Calculated properties

According to PBEsol, NaAg2YCl6 (R3) has a V/N of 24.4 A^3/atom.

At the r2SCAN level, BeTe₂Zn (I4̄2d) shows a V/N of 25.5 A^3/atom.

According to AM05+SOC, Ba₂Mn₂O₅ (P4/mmm) (remark: not the ground state) has a net spin moment of 0.87 μ_B/atom.

According to optB86b-vdW+U, Gd4BiSbO4 (P4/mmm) has a net spin moment of 2.80 μ_B/atom.

At the r2SCAN level, BeCu₂GeS₄ (I4̄) shows a strong-absorption edge at α = 10 × 10⁴ cm⁻¹ of 1.998 eV, a reflectivity R(λ = 589 nm) of 33.62 %, a refractive index at 589 nm of 3.549, an extinction coefficient κ (λ = 589 nm) of 0.833, a refractive index at 193 nm of 2.324 and an extinction coefficient κ (λ = 193 nm) of 1.245.

At the PBEsol level, Ge₃Mg₂S₆Zn (P2/m) (using the Mg₂Cd₃ZnS₆ cell parameters) shows a density of states N(E) averaged over approximately EF ± 0.4 eV of 0.054 states/eV per atom.

According to MACE-MPA-0+D3(BJ) (machine-learned potential), InScTe₃ (Cmc2₁) (ε_[100] = -4.5%, uniaxial) has an energy difference ΔE with respect to the unstrained lattice of 9.408 meV per atom and a uniaxial stress σ (positive in tension) of -2.075 GPa.

According to PBEsol, Ag₂CaS₂ (P3̄m1) (pressurized to 10 GPa) has a strong-absorption edge at α = 10 × 10⁴ cm⁻¹ of 2.889 eV, a reflectivity R(λ = 589 nm) of 26.60 %, a refractive index at 589 nm of 3.102, an extinction coefficient κ (λ = 589 nm) of 0.278, a refractive index at 193 nm of 2.042 and an extinction coefficient κ (λ = 193 nm) of 1.649.

According to PET-OMat-S (machine-learned potential), InPd₂Zn (P4/mmm) has a B0 of 123 GPa.

At the HSE06 level, C₅Ca₄FeNi₂ (C2/m) (+1.5% biaxial strain parallel to (001)) (remark: not the ground state; doubtful) shows an energy difference ΔE with respect to the unstrained lattice of 2.737 meV per atom and a half-trace of the in-plane stress tensor (compression negative) of 1.653 GPa.

According to SevenNet-0 (machine-learned potential), BaTi2ZrO6 (P4/mmm) (remark: without LO-TO splitting) has a top zone-centre optical mode of 766 cm⁻¹.

At the GW (G₀W₀@r²SCAN) level, BeCd₆Se₇ (R3) shows a calculated min. direct gap of 1.869 eV.

At the r2SCAN level, Ag₂AlGaSe₄ (I4̄) (+1.6% biaxial strain parallel to (001)) shows a lattice constant a of 6.101 angstrom, a c-axis lattice parameter of 10.69 angstrom, a calculated density of 5.242 g/cm^3, a mean nearest-neighbor separation of 2.472 angstrom, a shortest Ga–neighbor distance in the first coordination shell of 2.425 angstrom and a d_max from Ga to its first coordination shell of 2.425 angstrom.

According to MACE-MPA-0 (machine-learned potential), CoGePt₃Si₃ (Pm) (-2.4% biaxial strain parallel to (010)) has an energy difference ΔE with respect to the unstrained lattice of 12.10 meV per atom and a half-trace of the in-plane stress tensor (compression negative) of -5.558 GPa.

According to r2SCAN, CaCuGa₂Pd (I4̄m2) (pressurized to 5 GPa) has a calculated density of 6.705 g/cm^3 and a mean nearest-neighbor separation of 2.587 angstrom.

At the MVS level, GaO₄Sb (C2/m) shows a calculated bandgap energy of 2.67 eV.